Calculated properties

formula	symmetry	case	theory	remark	result
the third transition state in the aqueous cleavage of the Si-N bond of Si(NHSiH3)F2-NHSiH3 (a cluster model of silicon nitride) by HF	-	3 further explicit waters, etchant at 1 mol/L, associative path; at this point: Si-O forms	ωB97M-V/SMD//B3LYP-D4	-	Wiberg bond index of the Si–N bond to the leaving group 0.48; IAO partial charge of the central Si 1.93 e; IAO partial charge of the leaving nitrogen atom -0.94 e; Wiberg index of the developing Si···O bond 0.09
non-crystalline In-Ga oxide of metal composition In:Ga = 1:2	-	O atom (bonded to 2 In and 2 Ga; 3.04 Å from the defect) at an O vacancy (charge 0; the missing O was bonded to 1 In and 2 Ga; nearest metals Ga at 1.5 Å, In at 1.5 Å, Ga at 2.5 Å, Ga at 3.3 Å and In at 3.4 Å)	HSE06 on r²SCAN geometries	such values missed their lab check; a learned potential made the glass	¹⁷O QCC (C_Q) -1.45 MHz
Cl_O in a-Ga<sub>2</sub>O<sub>3</sub>	-	at an O site with original Ga–O bond lengths of 1.81, 1.87 and 1.92 Å	HSE	a learned potential made the glass; not checked against measurements; one site in one model	Fermi level, counted upwards from the conduction band minimum, at which the ion takes two electrons and parts into a neutral O vacancy and a distant ion (charge +1) -0.69 eV
Pb<sub>2</sub>ZrTiO<sub>6</sub> (lead zirconate titanate 50/50)	R3m	Au at the Pb position (Au<sub>Pb</sub>), at the 3a Wyckoff position with 9 O nearest neighbours, average distance 2.77 Å	HSE	this charge state isn't settled	d<sub>min</sub>(Au–O), q = -3 3.05 angstrom; displacement of Au from the lattice site in charge state -3 0.38 angstrom
HfZrO4	Pc	Si on Hf's site, net spin 0 μB at charge 0 and 1 μB at charge -1, in a metastable form at charge -1	HISS	it has rearranged away from the named sites; such values missed their lab check	relaxation energy in charge state 0, from the equilibrium geometry of charge state -1 1.05 eV; Huang–Rhys factor for lattice relaxation after the charge-state change -1 → 0, evaluated in charge state 0 19; ħΩ (charge 0, 0/-1 configuration coordinate) 48 meV; ħΩ (charge -1, 0/-1 configuration coordinate) 46 meV
Mo<sub>5</sub>Si<sub>3</sub> (pentamolybdenum trisilicide)	I4/mcm	W<sub>5</sub>Si<sub>3</sub> prototype, fully relaxed shear in the (110)[1-11] slip system	r²SCAN	-	true shear stress at a shear strain of 1.4% 1.89 GPa; true shear stress at a shear strain of 3.5% 4.68 GPa; true shear stress at a shear strain of 7% 9.03 GPa; true shear stress at a shear strain of 10.5% 12.8 GPa; true shear stress at a shear strain of 14% 15.5 GPa; true shear stress at a shear strain of 17.5% 17.4 GPa
a-InGaZnO (In:Ga:Zn = 5:1:3)	-	O atom (bonded to 1 In, 1 Ga and 2 Zn; 2.49 Å from the defect) at an O vacancy (charge 0; the missing O was bonded to 1 In, 1 Ga and 1 Zn; nearest metals Ga at 1.4 Å, Zn at 1.6 Å, In at 2.1 Å, Zn at 3.3 Å and Zn at 3.4 Å)	r²SCAN	such values missed their lab check; a learned potential made the glass	¹⁷O QCC (C_Q) -2.32 MHz; asymmetry parameter of the nuclear quadrupole interaction 0.72
amorphous silicon nitride with excess silicon and 13 at.% incorporated H (SiN:H, simulated as Si<sub>52</sub>N<sub>56</sub>H<sub>16</sub>)	-	reaction Si-Si + H2 → Si-H + H-Si of one molecule with one Si-Si bond, at one 2.26 Å bond picked for a low transition state, with the attacked Si bonded to 3 N and 1 Si, and the leaving Si to 3 N and 1 Si at angles of 96°, 109° and 122° to the bond, in the product	r²SCAN+rVV10	the glass is a bond-switching model	Si(attacked)–Si(leaving) distance 3.27 angstrom; Si(attacked)–H(attacking, from the molecule) distance 1.48 angstrom; H(attacking)–H(transferred) distance 3.36 angstrom; interatomic distance between the departing Si and the migrating H 1.41 angstrom
Pbcn TiO<sub>2</sub> (110) slab model (α-PbO<sub>2</sub> prototype, 4 cation layers, no substrate)	-	reference cell for hkl: 4.5 × 5.5 × 4.9 Å, adsorbate loading per face: 2 H<sub>2</sub>O per 35 Å²	r²SCAN+rVV10	not checked against measurements	ECN of cation layer 1 from each surface, averaged over the two sides 5.4; ECN of cation layer 2 from each surface, averaged over the two sides 5.6
gaseous Mo(NtBu)(NH2)2	-	name: diamido(tert-butylimido)molybdenum	G0W0@ωB97X-D3(BJ)//ωB97X-D3(BJ)	not checked against measurements; a ground state's spin is unsure	ionisation energy of occupied level 13, counted from the highest, degenerate levels grouped 15.4 eV; ionisation energy of occupied level 14, counted from the highest, degenerate levels grouped 16.3 eV; ionisation energy of occupied level 15, counted from the highest, degenerate levels grouped 17.6 eV; ionisation energy of occupied level 16, counted from the highest, degenerate levels grouped 22.3 eV; ionisation energy of occupied level 17, counted from the highest, degenerate levels grouped 22.7 eV; ionisation energy of occupied level 18, counted from the highest, degenerate levels grouped 25.8 eV
TiSi<sub>2</sub> (titanium disilicide)	Fddd	freestanding 1.24 nm (010) film, shortest axis a, longest axis c, slab of 18 atomic planes terminated by Si on both sides, cut 0.72 Å above the next Ti plane, top face carrying an ordered H layer at 4.9 atoms nm⁻², at 300 K with current in the [100] direction, resolved by projection onto atom-centred spheres	r²SCAN	-	ballistic conductance projected onto the H adsorbate, normalized to the total 0.3 %; fraction of the ballistic conductance carried by layer 1 from the top (Si) 1.3 %; fraction of the ballistic conductance carried by layer 2 from the top (Ti) 16.3 %; fraction of the ballistic conductance carried by layer 3 from the top (Si) 1.2 %; fraction of the ballistic conductance carried by layer 4 from the top (Si) 1.2 %; fraction of the ballistic conductance carried by layer 5 from the top (Ti) 10.8 %
OH adsorbed on the clean InAs(110) surface	-	intact molecule, surface coverage 0.64 nm^-2	HSE06-D3//r²SCAN+rVV10	the same calculation in r2SCAN+rVV10 missed its lab check	binding energy to the surface (negative if bound) -2.03 eV
OH-covered a-SiO<sub>2</sub> with 4.1 OH nm⁻²	-	reaction O-H* + O-SnBr3* → (O)2SnBr2* + HBr (later ligand exchange; following O-H* + SnBr4 → O-SnBr3* + HBr; the grafted Sn is bonded to one O of the surface), surface supercell of 1.45 nm²	transition-state theory on rev-vdW-DF2//r²SCAN+rVV10	r2SCAN+rVV10 missed its lab check on barriers; one patch of a glass that a learned potential made	base-10 logarithm of the barrier-crossing rate constant in s⁻¹ at 100 °C -2.7; base-10 logarithm of the barrier-crossing rate constant in s⁻¹ at 200 °C 0.5; base-10 logarithm of the barrier-crossing rate constant in s⁻¹ at 300 °C 2.6; base-10 logarithm of the barrier-crossing rate constant in s⁻¹ at 400 °C 4.0
layered hexagonal GaN co-doped with 16.7 cat% Be and 16.7 cat% Ge, held flat	-	fully relaxed Ga<sub>32</sub>Be<sub>8</sub>Ge<sub>8</sub>N<sub>48</sub> supercell, one special quasi-random structure	DFT-LDA	not checked against measurements	energy referenced to the wurtzite polymorph 461.9 meV per formula unit
otherwise clean Si(001)-(2×1) with all first-layer atoms being Ge	-	reaction SiHCl* → SiH* + Cl* (decomposition of an adsorbed fragment; the group's Cl moves to a surface Ge atom that is three or more bonds from its site) bridging neighbouring atoms of two dimers in one row (Ge and Ge), surface supercell of 2.36 nm²	transition-state theory on rev-vdW-DF2//r²SCAN+rVV10	r2SCAN+rVV10 missed its lab check on barriers; the reference surface relaxed to a lower form	base-10 logarithm of the barrier-crossing rate constant in s⁻¹ at 400 °C 6.6; base-10 logarithm of the barrier-crossing rate constant in s⁻¹ at 600 °C 8.0; base-10 logarithm of the barrier-crossing rate constant in s⁻¹ at 800 °C 8.9; base-10 logarithm of the barrier-crossing rate constant in s⁻¹ at 1000 °C 9.6
atomic oxygen incorporated interstitially just below the Sc-terminated (010) facet of ScSi	-	axes c < a < b, the most weakly bound atom of an adsorbed layer of 10.3 O atoms/nm² (6 per cell), with the others left on the surface, most stable site up to 2.15 Å deep	BEEF-vdW on rescaled rev-vdW-DF2 geometries	the same calculation in rev-vdW-DF2 missed its lab check on pure metals; a whole plane shifted sideways, so it may depend on the slab's size; metastable, as a structure with another adatom moved lies lower; reference state: metastable, as a structure with a displaced host atom lies lower	E<sub>rel</sub> with respect to O_ads 0.68 eV
substitutional hafnium (Hf_Ga) near the interface in an amorphous HfO<sub>2</sub>-on-InGa<sub>3</sub>Zn<sub>2</sub>O<sub>8</sub> stack, both layers amorphous	-	6.2 Å into the amorphous InGa3Zn2O8 from interface 1, at a site bonded to 5 O, Fermi level at the VBM of amorphous InGa3Zn2O8, against hcp Hf and α-Ga	r²SCAN	one site in one model; not checked against measurements	E<sub>f</sub> (q = +1) -6.27 eV
adsorbate-free AlN(10-10)	-	ordered monolayer of the phosphonic acid C12H27O3P (R-PO(OH)2 → RPO3H* + H*, R = dodecyl, H* on a surface anion)	r²SCAN+rVV10 on rev-vdW-DF2 geometries	not checked against measurements; a small difference, which magnifies errors; at one density or more, protons moved, so the layer isn't quite the equation's product	ΔE<sub>rxn</sub> per additional molecule for a coverage change from 2.59 to 3.24 nm⁻² (exothermic if negative) -8.2 eV
clean Cu(111) surface	-	C atom (bonded to H, C and Co, and to 3 Cu of the surface) of intact adsorbed dicobalt hexacarbonyl tert-butylacetylene, adsorbate coverage of 0.67 per nm²	r²SCAN on r²SCAN+rVV10 geometries	partly dissociated, with a bond stretched by over 18%	ground-state partial charge on C from Bader analysis -0.48 e; final-state Bader charge of C, including the core-hole charge -1.21 e; change in adsorbate Bader electron population from the ground state to the core-hole state (overestimates electron transfer) 0.92
O interstitial near the amorphous SiO<sub>2</sub>/amorphous InGaZnO<sub>4</sub> interface	-	1.8 Å into the amorphous InGaZnO4 from interface 1, bonded to 1 In + 1 Si + 1 Zn at charge +2, bonded to 1 In + 1 Si + 1 Zn at charge -2	HISS	one site in one model; the defect moves or rebonds away from this site; not converged with the cell's size; its depth differs with its charge; the same calculation in HSE06 missed its lab check	+2/+1 trap level above the valence band edge of amorphous InGaZnO<sub>4</sub> 1.35 eV
ZnTe	F-43m	Mn on Zn's site, with the pure elements as reservoirs	rev-vdW-DF2 with HSE06 band edges	not checked against measurements	E<sub>form</sub> (E<sub>F</sub> at midgap) 0.71 eV; equilibrium charge state for a mid-gap Fermi level 0.00 e
Mg-Hf co-doped wurtzite AlN with 16.7% Mg and 16.7% Hf on the cation sites	-	Al<sub>32</sub>Mg<sub>8</sub>Hf<sub>8</sub>N<sub>48</sub> SQS (one configuration), (0001) film strained biaxially by -3%, homogeneous +P to -P or reverse switching through the layered hexagonal structure	r²SCAN+rVV10	-	volume per cation at the transition state 20.09 Å^3; saddle-point c/a ratio 1.500; calculated band gap (at the transition state) 1.53 eV
Fe at the coincidence interface of Ru(0001) with Ti-terminated TiN(111)	-	substituting for Ru 1.2 Å from the interface plane, one solute atom per 1.01 nm², matched at 16:13 surface cells, rotated by 13.9°, TiN strained by 0.3% and 0.3%	r²SCAN	not checked against measurements; an idealized interface, with no sites tried inside the TiN	solute segregation energy, referenced to a substitutional site in bulk Ru (negative values favour segregation) -0.25 eV
interstitial Cl in non-crystalline In-Ga oxide of metal ratio In:Ga = 3:1	-	at a site where it rests at charge -1 as a chloride ion, with Cl bonded to In at 2.63 Å, In at 2.63 Å, In at 2.75 Å, In at 2.85 Å, Fermi level at the conduction band minimum, against ½Cl2	HSE	a learned potential made the glass; not checked against measurements; one site in one model; includes a lasting rearrangement of the glass	E<sub>f</sub> (q = -1) 0.08 eV
bare monoclinic ZrO2(001)	-	surface Zr atom (bonded to 4 O, and to Cl of the adsorbate; 0.9 Å below the adsorbate-free surface's top heavy atom) beside reacted SiMe3Cl (split into C3H9Si (on O) and Cl (on Zr)), coverage 0.93 per nm²	HSE06 ΔSCF on r²SCAN+rVV10 geometries	its lab check passed, but had no case like this; the surface is metastable, as it has a lower form; other products may be lower; less sure for a transition metal in a compound	E<sub>B</sub>(Zr 3d5/2) − E<sub>B</sub>(substrate Zr 3d5/2) -0.05 eV
elementary step CH<sub>3</sub>C(C)CH<sub>2</sub>* → CH<sub>2</sub>C(C)CH<sub>2</sub>* + H* on D0₂₃-type ZrAl<sub>3</sub>(110) with Al termination	-	-	optB88-vdW//rev-vdW-DF2	not checked against measurements	reaction energy with each species adsorbed separately -0.01 eV
monoclinic hafnium(IV) oxide	-	La at the Hf position paired with Ta at the Hf position (La<sub>Hf</sub>–Ta<sub>Hf</sub>), charge +1, spin 1/2, about C1 symmetry, nucleus: Hf with 7 O at 2.02 to 2.49 Å, 2.04 Å from the atom with the most spin	r²SCAN on HSE06 geometries	the isotropic part lacks core polarization	Hf-177 isotropic HFCC -18.5 MHz; axial part (A∥ − A<sub>iso</sub>)/2 of the ¹⁷⁷Hf hyperfine tensor -0.81 MHz
Hf(OH)<sub>2</sub>Cl<sub>2</sub> + H<sub>2</sub>O → Hf(OH)<sub>3</sub>Cl + HCl protolysis transition state in the gas phase	-	singlet pathway	ωB97X-D3(BJ)	-	breaking Hf–Cl bond length 2.87 angstrom; Mayer bond order for the Hf-Cl bond being cleaved 0.31; breaking H–O bond length 1.46 angstrom; Mayer bond order for the H-O bond being cleaved 0.18; d(Hf–O) of the forming bond 2.04 angstrom; Mayer bond order of the incipient Hf···O bond 0.78
(100) HfF<sub>4</sub>	-	ligand transfer F* + CCl4 → Cl* + CFCl3, which hands Cl to a top Hf atom (originally bonded to 6 F), cell area 1.52 nm²	r²SCAN+rVV10	-	new chlorine–hafnium bond length in the product 2.30 angstrom
C on the Si site at the Si-terminated NiSi<sub>2</sub>(111)/Si-terminated 3C-SiC(111) coincidence interface	-	minimum-energy site, areal solute density 1/1.13 nm⁻², commensurate 9:13 surface cells, θ = 13.9°, ε(SiC) = 2.9%, 2.9%	r²SCAN	an idealized interface, with no sites tried inside the SiC	minimum C-Si distance from the solute 1.86 angstrom; minimum C-Ni distance from the solute 1.89 angstrom; QTAIM charge of the C solute -2.35 e; Voronoi volume V<sub>V</sub> of solute C 11.3 Å^3
W(110)/a-SiO<sub>2</sub>/W(110) MIM structure with 1.8 added oxygen atoms per nm²	-	O atom (bonded to 1 Si at 1.66 Å and 3 W at 2.12 to 2.34 Å; 2.8 Å from the defect's centre; 1.5 Å outside the electrode's outer plane) at interstitial O (1.2 Å outside the electrode's outer plane) in a stack	LAK ΔSCF on r²SCAN geometries	atoms' shifts narrowly missed their lab check; one small model of the interface; the stack has a lower, rebuilt form; the oxide's binding energies are probably too high	Fermi-level-referenced O 1s binding energy (calibrated with one measured line) 531.89 eV
antiferroelectric orthorhombic (Pbca) Hf<sub>0.5</sub>Zr<sub>0.5</sub>O<sub>2</sub> doped with nitrogen at 3.12% of the anion sites and compensated by vacancies at 1.56% of the oxygen sites	-	-2% biaxial strain relative to the polar phase's (001) plane, lowest-energy orientation for this phase, one Hf<sub>16</sub>Zr<sub>16</sub>O<sub>61</sub>N<sub>2</sub> SQS cell	HSE06 on r²SCAN+rVV10 geometries	not checked against measurements	calculated band gap (counting any defect levels) 4.65 eV